First-principles data

H-terminated Si(111) (one H per surface Si) after addition of 1.7 HCl per nm², recoil ejection of SiH2 from the surface, center-of-mass impulse on SiH2 along the outward normal, with its Si atom 0.93 Å below the highest atom and 2 Si-Si bonds to the substrate, cell area 1.15 nm², T = 0 K / r2SCAN molecular dynamics (remark: not checked against measurements) / estimated outward kinetic energy of the ejected SiH2 after a recoil of 6.658 eV 0.45 eV / estimated outward kinetic energy of the ejected SiH2 after a recoil of 7.294 eV 1.06 eV